Computed values

crystal, space group, system, theory, remark, result
KSbSr, "P6₃/mmc, No. 194", -, DFT (LDA), -, bulk modulus 31 GPa
BeHg₃S₂Se₂, "R3m, No. 160", -, r²SCAN+rVV10, -, theoretical band gap 0.0 eV
Pd₂Ta₅, "I4/mmm, No. 139", uniaxial strain ∥ [100]: +2.4%, DFT-PBEsol, -, atomic volume 17 A^3/atom
C₈HfSi₃W₄, "P3m1, No. 156", -, DFT (LDA), doubtful: it includes the strain energy of another functional's geometry, formation energy from the elements 0.3 eV/atom